Calculated properties

Hf$_2$TiCN$_2$ (space group Imm2, No. 44) by PBEsol → intrinsic resistivity at 300 K 15.5 μΩ·cm